{"formula": "Cm InGa3N4(010) [wurtzite (11-20)] on I4/mmm Ba2HfS4(001)", "xc": "r2SCAN+rVV10 with HSE06 band edges", "ΔEv (InGa3N4 relative to Ba2HfS4) [eV]": -0.06, "ΔEc (InGa3N4 relative to Ba2HfS4) [eV]": 0.50}